TiNiAl<sub>2</sub> [P3m1, #156] | EAM (force field) | lowest optical phonon at the zone centre (negative if imaginary): 77.64 cm⁻¹
Sc<sub>4</sub>Co [I4/m, #87] | PET-OMat-S (machine-learned potential) | lowest optical phonon at the zone centre (negative if imaginary): 77.81 cm⁻¹
Ir<sub>2</sub>Co<sub>2</sub>NiAl<sub>5</sub> [P2/m, #10] | PET-OMat-S (machine-learned potential) | lowest optical phonon at the zone centre (negative if imaginary): 106.2 cm⁻¹
Sc<sub>6</sub>Sn<sub>2</sub>N [Fm-3m, #225] | PBEsol | lowest optical phonon at the zone centre (negative if imaginary): 103.8 cm⁻¹
Ca5ZnO6 [C2/m] | rigid-ion Morse (force field) | lowest optical phonon at the zone centre (negative if imaginary): 54.33 cm⁻¹
Pd<sub>2</sub>Zn<sub>3</sub>Al<sub>2</sub> [C2/m, #12] | vdW-DF-cx | lowest optical phonon at the zone centre (negative if imaginary): 108.3 cm⁻¹
Sc<sub>5</sub>As<sub>4</sub>Se [I4/m, #87] | PET-OMat-S (machine-learned potential) | lowest optical phonon at the zone centre (negative if imaginary): 105.0 cm⁻¹
Sc2ZrN2 [R-3m] | PET-OMat-S (machine-learned potential) | lowest optical phonon at the zone centre (negative if imaginary): 145.3 cm⁻¹